Calculations on ZrSbPS2 in R3m with r2SCAN+rVV10 yield a magnetic moment of 0.00 Bohr magnetons per atom.

Calculations on RbPb2Br5 in I4/mcm with r2SCAN+rVV10 yield a magnetic moment of 0.00 Bohr magnetons per atom.